DFT results

Calculations on Sr3Sn2As4 in P21/c with r²SCAN+rVV10 shifted to the HSE06 gap yield a refractive index at 589 nm in a direction 23° from the a axis of 3.75, a b-axis refractive index at 589 nm of 3.85 and a refractive index (589 nm, 44° from c) of 4.22.
With r²SCAN+rVV10 shifted to the HSE06 gap, we obtain for RbBSe3 in P21/c a na(589 nm) of 2.16, a b-axis refractive index at 589 nm of 2.26 and a n(589 nm, E ⊥ ab) of 2.67.
Calculations on K₂Co(SeO₃)₂ in C2/m with r²SCAN+U shifted to the HSE06 gap yield a n(589 nm, E ⊥ ab) of 1.70, a refractive index at 589 nm in a direction 6° from the a axis of 1.87 and a principal refractive index at 589 nm approximately along b* of 1.88.
Calculations on CsNi(SCN)₃ in P2₁/c with r²SCAN shifted to the HSE06 gap yield a b-axis refractive index at 589 nm of 1.79, a refractive index (589 nm, 4° from c) of 1.84 and a refractive index at 589 nm for light polarized almost perpendicular to the bc plane of 2.10.
Calculations on AgZn₂AlTe₄ in I4̄2m with r²SCAN+rVV10 shifted to the HSE06 gap yield a n(E ⊥ c) at 589 nm of 3.07 and a c-axis refractive index at 589 nm of 3.12.
Calculations on Zn₂Co₃O₈ in P1̄ with r²SCAN+U shifted to the HSE06 gap yield a refractive index for 589 nm light polarised at an angle of 8° to the b-axis of 2.88, a refractive index at 589 nm in a direction 19° from the a axis of 3.18 and a refractive index (589 nm, 38° from c) of 3.57.
With r²SCAN shifted to the HSE06 gap, we obtain for Ag₅(BF₄)₂F₄ in P1̄ a refractive index at 589 nm in a direction 40° from the a axis of 1.78, a refractive index for 589 nm light polarised at an angle of 17° to the b-axis of 2.16 and a refractive index (589 nm, 23° from c) of 2.38.
Calculations on Rb₃AuHCl in P2₁/m with r²SCAN+rVV10 shifted to the HSE06 gap yield a refractive index at 589 nm approximately along c* of 1.84, a refractive index at 589 nm in a direction 7° from the a axis of 1.87 and a b-axis refractive index at 589 nm of 1.90.
Calculations on Cu₃(PO₄)₂ in P3̄m1 with r²SCAN shifted to the HSE06 gap yield a n(E ⊥ c) at 589 nm of 1.75 and a c-axis refractive index at 589 nm of 1.84.
Calculations on Rb₃U₂O₇ in Cmcm with r²SCAN+U shifted to the HSE06 gap yield a na(589 nm) of 1.98, a b-axis refractive index at 589 nm of 2.00 and a c-axis refractive index at 589 nm of 1.98.
Calculations on Rb₂LiGaAs₂ in Ibam with r²SCAN+rVV10 shifted to the HSE06 gap yield a na(589 nm) of 3.21, a b-axis refractive index at 589 nm of 3.05 and a c-axis refractive index at 589 nm of 3.39.
Calculations on BaMnF5 in C2/c with r²SCAN+U shifted to the HSE06 gap yield a refractive index (589 nm, 11° from c) of 1.54, a refractive index at 589 nm in a direction 38° from the a axis of 1.59 and a b-axis refractive index at 589 nm of 1.62.
Calculations on C9H6N2S in P-1 with r²SCAN+rVV10 shifted to the HSE06 gap yield a refractive index at 589 nm in a direction 40° from the a axis of 1.59, a refractive index for 589 nm light polarised at an angle of 41° to the b-axis of 2.03 and a c-axis refractive index at 589 nm of 2.93.
With r²SCAN shifted to the HSE06 gap, we obtain for La₄FeOS₆ in P6₃mc a n(E ⊥ c) at 589 nm of 2.47 and a c-axis refractive index at 589 nm of 2.63.
With r²SCAN+rVV10 shifted to the HSE06 gap, we obtain for C13H10BrNO2 in P-1 a refractive index (589 nm, 27° from c) of 1.61, a refractive index at 589 nm in a direction 11° from the a axis of 1.94 and a refractive index for 589 nm light polarised at an angle of 32° to the b-axis of 2.37.
Calculations on AgCd2InS4 in Cm with r²SCAN+rVV10 shifted to the HSE06 gap yield a b-axis refractive index at 589 nm of 2.41, a refractive index at 589 nm for light polarized almost perpendicular to the bc plane of 2.49 and a refractive index (589 nm, 7° from c) of 2.61.
With r²SCAN+rVV10 shifted to the HSE06 gap, we obtain for Rb3CeNp2S6 in C2/m a n(589 nm, E ⊥ ab) of 2.22, a b-axis refractive index at 589 nm of 2.44 and a na(589 nm) of 3.12.
Calculations on Ca₂MgN₂ in P2₁/c with r²SCAN shifted to the HSE06 gap yield a refractive index (589 nm, 27° from c) of 2.36, a b-axis refractive index at 589 nm of 2.39 and a refractive index at 589 nm in a direction 20° from the a axis of 2.56.
Calculations on SrCrTeO₆ in P3̄1c with r²SCAN shifted to the HSE06 gap yield a n(E ⊥ c) at 589 nm of 2.03 and a c-axis refractive index at 589 nm of 1.89.
With r²SCAN shifted to the HSE06 gap, we obtain for Na₄Er₃InO₈ in R3̄m a n(E ⊥ c) at 589 nm of 1.88 and a c-axis refractive index at 589 nm of 1.79.
With r²SCAN shifted to the HSE06 gap, we obtain for Na₂NbSe₃ in P1̄ a refractive index (589 nm, 40° from c) of 3.01, a refractive index at 589 nm in a direction 30° from the a axis of 3.18 and a refractive index at 589 nm in a direction 60° from the a axis of 3.91.
Calculations on Sr₆BiSb₂P in P2₁/c with r²SCAN+rVV10 shifted to the HSE06 gap yield a refractive index at 589 nm in a direction 8° from the a axis of 3.43, a b-axis refractive index at 589 nm of 3.60 and a refractive index at 589 nm approximately along c* of 3.79.
With r²SCAN shifted to the HSE06 gap+SOC, we obtain for K₂AtCl in R3̄m a n(E ⊥ c) at 589 nm of 1.78 and a c-axis refractive index at 589 nm of 1.79.
Calculations on CeCd(AsO₄)₂ in I4̄m2 with r²SCAN shifted to the HSE06 gap yield a n(E ⊥ c) at 589 nm of 2.03 and a c-axis refractive index at 589 nm of 2.16.
Calculations on Na₂Rh₂US₆ in C2/m with r²SCAN shifted to the HSE06 gap yield a refractive index at 589 nm approximately along c* of 2.51, a refractive index for 589 nm light polarised at an angle of 11° to the b-axis of 3.26 and a refractive index at 589 nm in a direction 11° from the a axis of 3.50.
Calculations on BiAl₂BO₆ in C2/c with r²SCAN shifted to the HSE06 gap yield a refractive index at 589 nm for light polarized almost perpendicular to the bc plane of 1.91, a b-axis refractive index at 589 nm of 1.96 and a refractive index (589 nm, 4° from c) of 1.99.
With r²SCAN+U shifted to the HSE06 gap, we obtain for Nb2VO6 in P42/mnm a n(E ⊥ c) at 589 nm of 1.91 and a c-axis refractive index at 589 nm of 2.50.
With r²SCAN shifted to the HSE06 gap, we obtain for NdYS₃ in Pnma a na(589 nm) of 2.82, a b-axis refractive index at 589 nm of 2.84 and a c-axis refractive index at 589 nm of 2.85.
Calculations on CuCd2Cl6 in C2/m with r²SCAN+rVV10 shifted to the HSE06 gap yield a refractive index (589 nm, 15° from c) of 1.92, a refractive index at 589 nm in a direction 29° from the a axis of 1.99 and a b-axis refractive index at 589 nm of 2.00.
With r²SCAN+rVV10 shifted to the HSE06 gap, we obtain for KSrBi in Pnma a na(589 nm) of 3.42, a b-axis refractive index at 589 nm of 3.33 and a c-axis refractive index at 589 nm of 3.42.
Calculations on Rb2AsOF5 in I4mm with r²SCAN shifted to the HSE06 gap yield a n(E ⊥ c) at 589 nm of 1.46 and a c-axis refractive index at 589 nm of 1.48.
Calculations on CrPaF₆ in I4/mmm with r²SCAN+U shifted to the HSE06 gap yield a n(E ⊥ c) at 589 nm of 1.51 and a c-axis refractive index at 589 nm of 1.43.